First-principles data

crystal  space group  method  result
Ti7Co  Pm-3  GGA-PBEsol  calculated bandgap 0.0 eV
MgSc$_4$Ir$_2$  R-3m  HSE06  volume 20 Å³ per atom